DFT results

At the HSE06@PBE level, tetragonal BaCaHf₂O₆ (P4/mmm) (pressure: 10 GPa) shows a computed electronic band gap of 5.5 eV.
At the HSE06@PBE level, orthorhombic InGaP₂ (Aem2) shows a computed electronic band gap of 1.9 eV. In experiments on InGaP2 (phase not stated), the band gap is 1.8 eV.
According to GW (G₀W₀@PBE), cubic K₃OCl (Pm3̄m) has a computed electronic band gap of 2.8 eV.
At the HSE06@PBE level, monoclinic SnGe₂Si₃N₈ (C2) ((001) in-plane biaxial strain of -2%) shows a computed electronic band gap of 3.8 eV.
According to r²SCAN, trigonal ScCu₂GaO₄ (P3̄m1) (pressure: 12 GPa) has a computed electronic band gap of 1.7 eV.
According to GGA-PBEsol, hawleyite (CdS) has a computed electronic band gap of 1.2 eV. As measured, it has a band gap of 2.42 eV (sphalerite, 298 K).
According to HSE06@PBE, rhombohedral LaBiGa₂O₆ (R32) has a computed electronic band gap of 3.5 eV.
At the HSE06@PBE level, monoclinic In₂Al₄Sb₃As₃ (Cm) shows a computed electronic band gap of 0.9 eV.
At the GW (G₀W₀@PBE) level, diamond cubic Si shows a computed electronic band gap of 1.1 eV. Experiment gives Si (Fd-3m) a band gap of 1.12 eV (cubic, 298 K).
According to LAK, ZrCo6Ge3Si3 (P-6m2) (+0.8% uniaxial strain along [1-100]) has a computed electronic band gap of 0.0 eV.
At the HSE06@PBE level, monoclinic Sb₂AsPO₁₀ (C2) (uniaxial strain ∥ [001]: -0.75%) shows a computed electronic band gap of 3.9 eV.
According to LAK, trigonal Cs₂AuMnCl₆ (P3̄m1) (pressure: 8 GPa) has a computed electronic band gap of 0.0 eV.
According to optB88-vdW, orthorhombic ZrVH₃ (Cmcm) has a computed electronic band gap of 0.0 eV.
According to r²SCAN, B1 InN has a computed electronic band gap of 0.4 eV. As measured, InN (P63mc) has a band gap of 0.67 eV.
At the HSE06@PBE level, Ge6SeTe5 (Cm) (-2% biaxial strain in the (001) plane) shows a computed electronic band gap of 0.6 eV.
According to HSE, a 2D sheet of MoS₂ (+0.5% equibiaxial in-plane strain) (remark: doubtful: the step to a band edge, which was taken from another method's bands, may not hold here) has a computed electronic band gap of 0.0 eV.